First-principles data

Task: estimate the r²SCAN result for Ta solute at the Σ9(114)[11̄0] STGB in bcc W (energetically preferred site, 0.85 nm² of boundary area per solute atom).
Answer: distance between the tantalum solute and its closest tungsten neighbor 2.73 Å, Bader charge of solute Ta 1.05 e and V_Voronoi of the Ta solute 20.3 Å³